Computed values

[r²SCAN+rVV10] Hf4In5Al (space group #12), non-spin-polarized: volume per atom = 21.4 Å^3/atom
[r²SCAN, against HSE06's band edges] Zr3O3N2 (space group Cmcm), Lu on Zr's site: donor CTL below the CB minimum = 3.35 eV, acceptor level above the VBM = 0.73 eV, deepest defect level measured from the nearest band edge = 0.73 eV
[r²SCAN+rVV10] Tm6Cu2Al (space group #71): density ρ = 9.03 g/cc, decomposition energy ΔEd (compound minus competing phases) = 13 meV atom⁻¹, total DOS at the Fermi energy = 0.72 per eV per atom
[HSE06] Ag8Cd16PtAl7O32 (space group #8): calculated bandgap = 1.05 eV
[r²SCAN] Pd16ZnSi15 (space group #8): compression modulus = 161 GPa
[r²SCAN] L12 Cu3Ag (space group #221), (111) slab: specific surface energy = 1.29 J/m²
[r²SCAN] Sc2ZnGa5 (space group #55): net magnetization = 0.00 μB per atom
[r²SCAN] Y3BiS6 (space group #11), (10-1) slab: specific surface energy = 0.47 J/m²
[the study of a defect (r²SCAN, against HSE06's band edges)] Zn4V2O9 (space group #4), Ti_V: E_f(defect) at EF = (EV + EC)/2 for the most favorable chemical potentials = 0.89 eV
[the study of doping limits (r²SCAN, against HSE06's band edges)] Er2Si2O7 (space group C2/m): n-type dopability limit below the conduction-band minimum (CBM) = 0.76 eV, p-type pinning energy relative to the VBM = 1.34 eV
[r²SCAN+U] ScV2O6 (space group #12): compression modulus = 140 GPa
[r²SCAN+rVV10] ZrTiAl (space group #194): calculated bandgap = 0.00 eV